ωB97X-D3(BJ) run on Rh(hfac)(CO)₂ + CH₄ → RhH(hfac)(CH₃)(CO)₂ (gas phase, oxidative addition), hfac: hexafluoroacetylacetonate finished: Hirshfeld charge of the rhodium atom in the product = 0.38 e
ωB97X-D3(BJ) run on the gas-phase oxidative addition RhCl3 + HBr → RhHBrCl3 (remark: a species has a lower, rearranged form) finished: Hirshfeld charge of the rhodium atom in the product = 0.40 e